DFT results

HSE predicts that monoclinic-phase Hf0.5Zr0.5O2 (P21/c) with 1.56% of anion sites occupied by Se (zero stress, one Hf16Zr16O63Se special quasirandom structure (SQS)) (remark: not checked against measurements) has a calculated band gap (counting any defect levels) of 4.06 eV.